Calculations on the Hf6AlN4 (01-18) surface [R-3m, #166] with DFT (PBEsol) yield a surface energy γ of 1.92 J m-2.
Calculations on HgMo6S8 [R-3] with r2SCAN meta-GGA yield an average volume per atom of 18.7 Å^3/atom.
Calculations on the ordered Hf0.25Zr0.75N (01-12) surface [P3m1, #156] with r2SCAN meta-GGA yield a surface energy γ of 2.11 J m-2.
With r2SCAN meta-GGA, we obtain for MgZn2-type Au2K a ρ_ph(300 K) along the best-conducting direction (r2SCAN) of 20.10 uOhm cm, a resistivity anisotropy ρ_max/ρ_min (r2SCAN) of 1.04, a r2SCAN electron-phonon resistivity at 77 K in the Ziman approximation of 4.79 uOhm cm, a r2SCAN relative temperature coefficient of the electron-phonon resistivity, d(ln ρ)/dT, at 300 K of 0.338 % per K, a Drude relaxation time at 300 K (r2SCAN) of 10.0 fs and a plasma energy ħω_p (r2SCAN) of 4.86 eV.
Calculations on PtSi2As2 [P21/c, #14] with r2SCAN meta-GGA yield a shear modulus of 69 GPa and an E of 173 GPa.
With r2SCAN meta-GGA, we obtain for matlockite-type lead bromide fluoride a magnetization M of 0.00 μB per atom.
Calculations on AlAuMg2O4 [P2/m, #10] with r2SCAN+rVV10 yield a magnetization M of 0.00 μB per atom.
With Eliashberg theory (on r2SCAN's linear response, with PBEsol's spin-orbit correction), we obtain for Nb3Hf3Sb2 [R32, #155] (spin-orbit: if heavy) a T_c (iso. Eliashberg, r2SCAN, incl. any SOC correction) of 8.5 K, a superconducting transition temperature from anisotropic Eliashberg theory in r2SCAN, including any correction for spin-orbit coupling of 8.5 K, an electron-phonon coupling constant λ of 1.05, a logarithmic average phonon frequency ω_log in r2SCAN, including any spin-orbit correction of 11.4 meV, a Sommerfeld coefficient γ (r2SCAN, SOC-corrected where applicable) of 36.11 mJ/(mol K²) and a r2SCAN London penetration depth λ_L in the clean limit, including any SOC correction of 79 nm.
With Meep, on r2SCAN+U, we obtain for Pd3NiO6 [Pmc21, #26] a wire-grid PER at 365 nm of 22.5 dB and a WGP transmittance at 365 nm of 66 %.
With r2SCAN meta-GGA, we obtain for WSc3N [Pm-3m, #221] a shear modulus of 60 GPa and an E of 155 GPa.
Calculations on Zr2SiSe [P63/mmc, #194] with r2SCAN meta-GGA yield an E_f of -1.19 eV atom⁻¹.
With r2SCAN+rVV10, we obtain for ferroelectric sodium nitrite a D_calc of 2.27 g cm⁻³, an energy relative to competing phases of 31 meV atom⁻¹ and an E_coh of 3.88 eV atom⁻¹. When NaNO2 (Imm2) is measured, the density is 2.16 g/cm³ (orthorhombic).
Calculations on ordered In0.75Ga0.25S [P21/m, #11] with r2SCAN+rVV10 yield a shear modulus of 23 GPa and an E of 56 GPa.
Calculations on IrGaGe [P4mm] with DFT (PBEsol) yield an E_f of -0.26 eV atom⁻¹.
Calculations on Gd2Ge2O7 [Fd-3m] with HSE06 hybrid DFT yield a theoretical band-gap energy of 4.70 eV.
Calculations on CrMgNa2O4 [Pc, #7] with r2SCAN+U yield a maximum on-site magnetic moment of 1.54 Bohr magnetons, a volume magnetization μ_0M of 0.22 T and a min(E_non-FM) − E_FM of 1 meV per magnetic atom.
Calculations on Mo4Nb3Sr3S14F3 [P-6, #174] (compare: elements) with DFT (PBEsol) yield a V_PBEsol of 19.66 Å^3/atom and an E_form at the PBEsol level of -1.656 eV atom⁻¹.
Calculations on barium zinc orthosilicate (BaZnSiO4) [Pna21, #33] with r2SCAN meta-GGA yield a D_calc of 4.78 g cm⁻³, an energy relative to competing phases of 11 meV atom⁻¹ and an E_coh of 5.58 eV atom⁻¹.
Calculations on lead(II) zirconate (PbZrO3) [R3m, #160] with HSE06 hybrid DFT yield a theoretical band-gap energy of 4.21 eV.
Calculations on Al3CuSr [I4mm, #107] with r2SCAN meta-GGA yield an average volume per atom of 20.2 Å^3/atom.
Calculations on Cs4BiZnInTe3 [Pma2] (temperature: 300) with r2SCAN meta-GGA yield a κ_L along the highest-κ direction at 300 K (r2SCAN, BTE) of 0.66 W/m·K, a mean κ_lat at 300 K with no phonon–isotope scattering (r2SCAN phonon BTE) of 0.40 W/m·K, a r2SCAN BTE 4ph share of heat-carrying phonon scattering at T = 300 K of 10.3 %, a r2SCAN BTE mean free path Λ_50 at 50% thermal conductivity accumulation at 300 K of 14.9 nm, an aa component of the lattice thermal conductivity tensor at 300 K (BTE with r2SCAN force constants) of 0.66 W/m·K and a lattice thermal conductivity along the b axis at 300 K (BTE, r2SCAN) of 0.24 W/m·K.
With r2SCAN with independent particles and HSE06's gap, at long wavelengths, we obtain for BeSi3H6 [P-1, #2] a Δn(ω→0) in the IPA of 0.424 and a static refractive index in the independent-particle approximation of 1.94.
Calculations on LuDy3O6 [Ia-3, #206] with r2SCAN meta-GGA yield a shear modulus of 69 GPa and an E of 180 GPa.
Calculations on ordered Sn0.5Ge0.5Te [R3m, #160] (temperature: 300, bands: hse06, carriers: holes, doping: 19) with r2SCAN's bands fitted to HSE06's (with spin-orbit coupling) yield a HSE06+SOC band gap of the bands used of 0.40 eV.
With r2SCAN+rVV10, we obtain for the Cd4SiAs4 (110) surface [P-421c, #114] a surface energy γ of 0.35 J m-2.
Calculations on nickel digermanide (NiGe2) [Fm-3m, #225] with r2SCAN meta-GGA yield a shear modulus of 38 GPa and an E of 103 GPa.
With HSE06 hybrid DFT, we obtain for La2PbO5 [Pnma, #62] a theoretical band-gap energy of 3.04 eV.
Calculations on BeZnSe2 [I-42d, #122] (temperature: 300) with r2SCAN+rVV10 yield a κ_L along the highest-κ direction at 300 K (r2SCAN, BTE) of 18.74 W/m·K, a mean κ_lat at 300 K with no phonon–isotope scattering (r2SCAN phonon BTE) of 19.94 W/m·K, a r2SCAN BTE 4ph share of heat-carrying phonon scattering at T = 300 K of 8.5 %, a r2SCAN BTE mean free path Λ_50 at 50% thermal conductivity accumulation at 300 K of 176.9 nm, an aa component of the lattice thermal conductivity tensor at 300 K (BTE with r2SCAN force constants) of 18.74 W/m·K and a lattice thermal conductivity along the b axis at 300 K (BTE, r2SCAN) of 18.74 W/m·K.
Calculations on Sn8Ni6Co3Ti8Li3 [R3m, #160] (temperature: 600, bands: hse06, doping: 21) with Boltzmann transport at a constant relaxation time (r2SCAN's bands fitted to HSE06's, with spin-orbit coupling) yield a Seebeck coefficient at 600 K and an electron concentration of 10²¹ cm⁻³ in the constant relaxation time approximation of -160 μV/K, a conductivity mass for n-type doping of 10²¹ cm⁻³ at 600 K of 1.83 m_e, a Fermi surface complexity factor at an electron concentration of 10²¹ cm⁻³ and 600 K of 2.5, a peak thermoelectric power factor (PF) for electrons at 600 K with a constant relaxation time of 10 fs of 39.6 μW/(cm K²), a maximum n-type power factor along the best axis at 600 K (τ = 10 fs) of 50.3 μW/(cm K²) and a best-to-worst-axis S²σ ratio at 600 K, at the electron concentration that maximises the best-axis S²σ of 1.5.
With r2SCAN+rVV10, we obtain for NiNb2Se6 [P-3m1, #164] (remark: the magnetic order is undecided) a maximum on-site magnetic moment of 0.46 Bohr magnetons, a volume magnetization μ_0M of 0.00 T, a modulus of the electron spin polarization P(E_F) of 0.00 % and a min(E_non-FM) − E_FM of -1 meV per magnetic atom.
Calculations on GaSr2SbO6 [R-3, #148] with HSE06 hybrid DFT yield a theoretical minimum vertical gap between the valence and conduction bands of 3.39 eV, a D_calc of 6.32 g cm⁻³ and an energy relative to competing phases of 13 meV atom⁻¹. Measurements on GaSr2SbO6 (tetragonal, I4/m) find a density of 6.22 g/cm³.
Calculations on the Sn3Th10O26 (010) surface [P2/c, #13] with r2SCAN meta-GGA yield an IP of 7.03 eV.